1. intermetallic NbV₂Pd₉ (space group #139), double counting: fixed, bands: r2scan, kelvin: 600: r2SCAN+DMFT at 600 K with a fixed double counting magnetic-ion PDOS normalized to the total DOS at the poorer DMFT gap edge (0 when the gap is absent or determined by a wide band) 0.00 %